Simulation summary

formula  symmetry  case  functional  remark  result  experiment
BiSbI6  R3  -  MACE-MPA-0+D3(BJ) (machine-learned potential)  without LO-TO splitting  highest Γ-point phonon frequency 159 cm-1  -
AlB2N3 (100) surface  I-4m2  film thickness 8.1 Å  GGA-PBEsol  -  surface energy γ 2.23 J/m2  -
MoWS2Te2  P3m1  neutral Te on the S site (TeS) (next to 3 Mo), 24-atom supercell  PBE+D3(BJ)  -  average outward relaxation of the first-neighbor shell around the defect 0.090 Å; maximum atomic displacement in the host lattice 0.091 Å  -
Bi2Te3  R-3m  -  HSE06@PBE  -  calculated minimum direct band gap 0.524 eV  smallest direct gap 0.18 eV
RbAgF3  Pm-3m  neutral vacancy on the F sublattice (VF), 35-atom cell, μi = μi(pure element)  GGA-PBEsol  doubtful: it includes the strain energy of another functional's geometry  E_f 2.16 eV  -
LaCu2Sn2  P4/nmm  (100) surface, 6.8 Å film  GGA-PBE  -  surface energy γ 0.93 J/m2  -
Pt5InPb  P4/mmm  neutral In on the Pt site (InPt) (12-fold site), 28-atom supercell  GGA-PBE  -  density of states within about 0.4 eV of the Fermi energy 0.410 states/eV per atom  -
Mg4SnSiO8  F-43m  -  GGA-PBEsol  -  average electron effective mass 0.33 m0  -
LiBaGaF6  P312  neutral vacancy on the F sublattice (VF), 27-atom supercell  RPBE  -  total spin moment ms of the cell 1 μ_B; maximum local spin moment 0.535 μ_B  -
InGaSb2 (100) surface  Pmn21  film thickness 6.6 Å  HSE06  -  CBM depth below vacuum 4.20 eV  -
TaWN2  P3m1  (11-20) surface, 7.6 Å film  r²SCAN  doubtful: it includes the strain energy of another functional's geometry  surface energy γ 1.19 J/m2  -
AgInI4  P2/m  -  GGA-PBEsol  -  calculated minimum direct band gap 0.804 eV  -
CdInGaO4  Imma  neutral vacancy on the Cd sublattice (VCd), 28-atom supercell  GGA-PBE  -  total spin moment ms of the cell 2 μ_B; maximum local spin moment 0.425 μ_B  -
arsenic triselenide (As2Se3)  C2/m  free-standing 2D crystal, 1-layer  HSE06@PBE  -  CBM depth below vacuum 4.12 eV  -
WTiO4 (100) surface  Imm2  film thickness 4.0 Å  GGA-PBEsol  -  surface energy γ 0.62 J/m2  -
Rb2SnI6  Fm-3m  -  GGA-PBEsol  -  bulk modulus B0 12 GPa  -